## ordered Si0.5Ge0.5 (R-3m), (0001)-plane biaxial strain: +0.75%
optB88-vdW results
energy relative to the unstrained structure: 1.356 meV atom⁻¹
mean in-plane stress σ∥ (positive = tensile): 1.292 GPa